DFT results

Ni segregated at the Σ5 (210)[001] symmetric tilt grain boundary in bcc Mo, substituted for the most compressed Mo atom, one solute atom per 0.89 nm² of grain boundary; DFT (r2SCAN) (remark: this method missed its lab check); impurity segregation energy with respect to the substitutional position in bulk Mo (negative = attractive) -0.85 eV